clean amorphous InGaZnO4, Cl atom (bonded to Ta, and to Ga of the surface) of intact adsorbed TaCl5, adsorbate coverage of 0.86 per nm² / r²SCAN on r²SCAN+rVV10 geometries (remark: one small patch, and a learned potential made the glass; partly dissociated, with a bond stretched by over 18%; a bond of the surface opens) / ground-state partial charge on Cl from Bader analysis -0.58 e / final-state partial charge on Cl from Bader analysis, including the charge of the core hole 0.07 e / gain in QTAIM electron population of the adsorbate due to the core hole (exaggerates the charge transfer) 0.23